DFT results

## ordered LiSn<sub>0.5</sub>Ge<sub>0.5</sub>Se<sub>2</sub> (space group Cm, monoclinic)
SCAN+rVV10 results
CBM effective mass: 0.34 m0

## C<sub>2</sub>N<sub>2</sub>Te (space group Cmce, orthorhombic)
optPBE-vdW results
V/N: 22.7 Å3/atom

## ordered Sr<sub>0.5</sub>Ca<sub>0.5</sub>AgAs<sub>0.5</sub>P<sub>0.5</sub> (space group P-3m1, trigonal), under biaxial strain of +1.5% in the (0001) plane
r2SCAN meta-GGA results
energy relative to the unstrained structure: 5.354 meV atom⁻¹
average in-plane normal stress (+ tensile, − compressive): 2.487 GPa

## Al<sub>2</sub>Fe<sub>6</sub>O (space group Fm-3m, cubic)
DFT (PBEsol) results
remark: doubtful: the cell is unstable against strain in DFT
C11: 31.82 GPa
C12: 139.8 GPa
C44: 82.44 GPa

## Al<sub>2</sub>TiLaO<sub>6</sub> (space group P-3m1, trigonal)
HSE06 hybrid DFT results
largest single-site spin moment (m<sub>max</sub>): 0.912 Bohr magnetons

## Zn<sub>3</sub>Cd<sub>3</sub>Se<sub>5</sub>Te (space group P3m1, trigonal), under biaxial strain of -0.8% in the (0001) plane
MS-PBEl results
directional harmonic mean hole mass ⟨1/m<sub>h</sub>*⟩⁻¹: 0.279 m0
energy relative to the unstrained structure: 0.888 meV atom⁻¹
average in-plane normal stress (+ tensile, − compressive): -0.691 GPa

## CdLiLaAs<sub>2</sub> (space group P3m1, trigonal), under biaxial strain of +0.75% in the (0001) plane
DFT-LDA results
remark: doubtful: the result may owe much to the strain of another method's geometry
CBM effective mass: 0.15 m0

## PtRhSr<sub>2</sub>Si<sub>2</sub> (space group P-4m2, tetragonal), at the lattice parameters of Sr<sub>2</sub>RhCoSi<sub>2</sub>
r2SCAN meta-GGA results
density of states within about 0.2 eV of the Fermi energy: 0.329 states/eV per atom

## AgLaSeSO<sub>8</sub> (space group P3m1, trigonal)
PET-MAD-S 1.6 (machine-learned potential) results
V/N: 15.8 Å3/atom

## TlKI<sub>2</sub> (space group R-3m, rhombohedral)
HSE06 hybrid DFT results
CBM effective mass: 0.41 m0

## AgLa<sub>5</sub>S<sub>8</sub> (space group I-4, tetragonal), under biaxial strain of -0.8% in the (100) plane
HSE06 hybrid DFT results
calculated bandgap energy: 2.51 eV

## TiCdK<sub>2</sub>O<sub>4</sub> (space group I-4, tetragonal), applied [001]–[110] shear of +2.25%
PBEsol+DMFT results
max. long-lived d moment (PM state): 0.037 Bohr magnetons
largest unscreened (instantaneous) d-shell local moment: 1.221 Bohr magnetons

## AlRu<sub>4</sub>Nb<sub>2</sub>Ti (space group R-3m, rhombohedral), R-3m chemical order, 50% hetero-pairs
r²SCAN+SOC results
remark: doubtful: it includes the strain energy of another functional's geometry
energy relative to the R-3m ordering with 100% unlike pairs: 15.41 meV atom⁻¹

## CaNiCl6 (space group R-3)
r²SCAN+rVV10 results
remark: doubtful: it includes the strain energy of another functional's geometry
enthalpy of formation: -1.34 eV/atom

## Xe (xenon) (space group Im-3m, cubic), pressure: 1.5 GPa
G0W0+BSE results
extinction coefficient κ (λ = 193 nm): 0.000

## Mn4ZnGaC2 (space group P-6m2)
DFT (PBEsol) results
remark: doubtful: two programs disagree under PBEsol
enthalpy of formation: -0.16 eV/atom

## Cr<sub>3</sub>TiC<sub>2</sub>N<sub>2</sub> (space group C2/m, monoclinic)
r2SCAN meta-GGA results
avg. NN distance at the Ti site (6 neighbors): 2.096 Å

## antifluorite K2ReCl6 (space group Fm-3m)
DFT-LDA results
remark: not the ground state; doubtful: it includes the strain energy of another functional's geometry
enthalpy of formation: -1.44 eV/atom
experiment: formation enthalpy -1333 kJ/mol, or -1.535 eV/atom

## ordered Ga<sub>0.2</sub>Al<sub>0.8</sub>As (space group I-4m2, tetragonal), uniaxial strain ε = +1% along [110]
HSE06 hybrid DFT results
calculated bandgap energy: 2.06 eV

## CoMn<sub>2</sub>Cr (space group Fm-3m, cubic)
PBEsol+SOC results
remark: doubtful
net magnetization: 1.23 Bohr magnetons per atom

## TiNb2Mn3 (space group P4/mmm), +3.6% uniaxial strain along [001]
r2SCAN meta-GGA results
V/N: 14.2 Å3/atom

## ordered PbMg<sub>0.5</sub>Zn<sub>0.5</sub>Te<sub>2</sub> (space group Pm, monoclinic)
DFT (PBEsol) results
directional harmonic mean hole mass ⟨1/m<sub>h</sub>*⟩⁻¹: 0.455 m0

## NiOs<sub>2</sub>W (space group P4/mmm, tetragonal)
MACE-MPA-0 (machine-learned potential) results
bulk elastic modulus: 342 GPa

## ZrS (space group P4/nmm), -2% uniaxial strain along [100]
vdW-DF3-opt1 results
density of states within about 0.2 eV of the Fermi energy: 0.670 states/eV per atom
mean Fermi speed: 4.783 10⁵ m/s
energy relative to the unstrained structure: 1.948 meV atom⁻¹
uniaxial stress (+ tensile, − compressive): -1.727 GPa